At the PET-OMat-S (machine-learned potential) level, Zr3TaGa2 [P-3m1] shows a lowest optical phonon at the zone centre (negative if imaginary) of 98.63 cm⁻¹.